DFT results

According to transition-state theory on rev-vdW-DF2//r2SCAN+rVV10, the etch step (*Ge)SiHCl2 + HF(g) → *GeH + SiHCl2F(g) (HF breaking the last Si-Ge back bond) on Ge(111), with one H on each top Ge atom (1.25 nm² cell) (remark: r2SCAN+rVV10 missed its lab check on barriers) has a log10 reaction rate (s⁻¹ per free site, from gas, 1 Torr, 25 °C) of -16.8, a log10 reaction rate (s⁻¹ per free site, from gas, 1 Torr, 250 °C) of -8.4, a log10 reaction rate (s⁻¹ per free site, from gas, 1 Torr, 600 °C) of -3.9, a log10 of the elementary-step rate constant in s⁻¹ from the adsorbed state at T = 25 °C of -10.7 and a log10 of the elementary-step rate constant in s⁻¹ from the adsorbed state at T = 250 °C of -1.2.

At the rev-vdW-DF2//r2SCAN+rVV10 level, the reaction Hf(NMe2)* + 3 F* → Hf vacancy + HfF3(NMe2)(g) at a top Hf atom (originally bonded to 6 F) on (1̄11) HfF₄ surface (1.78 nm² cell) (remark: not checked against measurements) shows an etch product desorption energy of 2.67 eV.